Computed values

compound & symmetry & case & theory & remark & result \\
\hline
tau4-FeAl3Si2 & Pbcn, orthorhombic & - & r2SCAN & - & shear modulus μ 89 GPa; Young's modulus 216 GPa \\
CsDyS2 & P63/mmc & - & HSE06 & 4f levels left out & calculated minimum direct band gap 3.74 eV; calculated electronic band gap Eg with SOC included 3.01 eV \\
rhombohedral CsDyTe2 & R-3m, rhombohedral & - & HSE06 & - & volume per atom 40 A^3/atom \\
triclinic K(HNO3)2(NO3) & P1, triclinic & - & r²SCAN+rVV10 & - & ρ_calc 2.08 g/cm³; energy relative to competing phases 10 meV per atom; E_coh 3.74 eV/atom \\
rhombohedral ScAl3O6 & R-3, rhombohedral & - & r2SCAN & - & calculated energy gap 5.1 eV \\
monoclinic Ni5Sb4O15 & P21, monoclinic & - & HSE06 & - & calculated energy gap 2.3 eV \\
Sr2InRuO6 & R-3 & - & r2SCAN & - & OH adsorption free energy 0.50 eV; overpotential for water oxidation to O₂ 0.63 V; free energy change from *OH to *O 1.47 eV; unsigned offset of the step free energy ΔG(OH → O) from 1.6 eV 0.13 eV \\
tetragonal barium iron arsenide(105) surface & I4/mmm, tetragonal & - & r2SCAN & - & surface energy σ 0.8 J m-2 \\
TlHf9TaO21 & P-1 & - & HSE06 & - & calculated minimum direct band gap 3.76 eV \\
trigonal TmCu3I3Cl3 & P31m, trigonal & - & r2SCAN & - & shear modulus μ 8 GPa; Young's modulus 20 GPa \\
trigonal Zr2TiC3 & P-3m1, trigonal & - & r2SCAN & - & shear modulus μ 172 GPa; Young's modulus 416 GPa \\
Cd3Ga2S6 & Fdd2 & P on S's site & the study of a defect (r²SCAN, along one configuration coordinate) & - & room-temperature linewidth of the acceptor emission band 0.41 eV; defect Huang-Rhys factor S 29.4 \\
Ca3SiO & Pnma & (120) surface & r²SCAN+rVV10 & - & surface energy σ 1.1 J m-2 \\
rhombohedral ZrNTe & R-3m, rhombohedral & - & r2SCAN & - & ρ_calc 6.04 g/cm³; energy relative to competing phases 51 meV per atom; E_coh 5.57 eV/atom; density of states at the Fermi level 0.41 per eV per atom \\
triclinic Rb31BaAcTi7O32 & P1, triclinic & - & r²SCANh & - & energy relative to competing phases 18 meV per atom \\
rhombohedral Au2Ti5N4 & R-3m, rhombohedral & - & r2SCAN & - & ρ_calc 8.94 g/cm³; energy relative to competing phases 34 meV per atom; E_coh 6.01 eV/atom; density of states at the Fermi level 0.62 per eV per atom \\
tetragonal Zr8Rh7Bi8 & P-42m, tetragonal & - & r2SCAN & - & calculated energy gap 0.0 eV \\
orthorhombic W3TeS5 & Cmc21, orthorhombic & - & an optimally tuned hybrid with spin-orbit coupling & - & calculated energy gap 1.3 eV \\
orthorhombic ferric niobate & Pmma, orthorhombic & - & the RPA on the spins' coupling (on r²SCAN+U's orbitals) & - & E_AFM − EFM (RPA) -132 meV per magnetic atom \\
CrB-type niobium monoboride(010) surface & - & - & r2SCAN & on (010), nearest to Nb & r2SCAN NH3* dissociation barrier 0.50 eV; NH3 dissociation TS energy (r2SCAN) -0.66 eV; r2SCAN dissociative adsorption energy of NH3 (adjacent fragments) -2.63 eV \\
rhombohedral SrTh3N4(01-15) surface & R-3m, rhombohedral & - & r2SCAN & - & work function 2.4 eV \\
tetragonal Ba3SrZr4O11Te & P4/nmm, tetragonal & - & r2SCAN & - & ρ_calc 5.86 g/cm³; energy relative to competing phases 81 meV per atom; E_coh 6.59 eV/atom \\
tetragonal Ti3Pd5In & P4/nmm, tetragonal & - & r2SCAN & - & ρ_calc 9.15 g/cm³; energy relative to competing phases 14 meV per atom; E_coh 4.71 eV/atom; density of states at the Fermi level 0.79 per eV per atom \\
Mo2Pt & P-1 & no spin & r2SCAN & - & ρ_calc 13.77 g/cm³; E_coh 5.73 eV/atom; density of states at the Fermi level 0.68 per eV per atom \\
triclinic Nb2Mo2O11 & P-1, triclinic & - & HSE06 & - & calculated minimum direct band gap 3.23 eV \\
orthorhombic Y3NbO7 & C2221, orthorhombic & Cu_i & r2SCAN & - & E_bind (single Cu interstitial) -3.35 eV; lattice volume expansion due to a single copper interstitial 5.3 Å^3; change in total magnetic moment of the cell on adding one Cu atom 1 μB \\
trigonal CsAu3S2(0001) surface & P-3m1, trigonal & - & r²SCAN+rVV10 & - & surface energy σ 0.3 J m-2 \\
trigonal Ti6ON2 & P-31m, trigonal & neutral V_N, N-rich & r2SCAN & - & energy of formation 4.3 eV \\
Mo3As & P4/nmm & - & r2SCAN & - & bulk modulus K 173 GPa \\
tetragonal TiSnO3 & P4mm, tetragonal & - & r²SCAN+rVV10 & - & ρ_calc 5.52 g/cm³; energy relative to competing phases 90 meV per atom; E_coh 5.91 eV/atom \\
CuGaGe2N4 & I-4 & - & DD-RSH-CAM with spin-orbit coupling & - & calculated DD-RSH-CAM minimum direct gap minus fundamental gap 0.04 eV \\
rhombohedral Ta3Hg2C2 & R-3m, rhombohedral & - & r2SCAN & - & net magnetization 0.0 μ_B/atom \\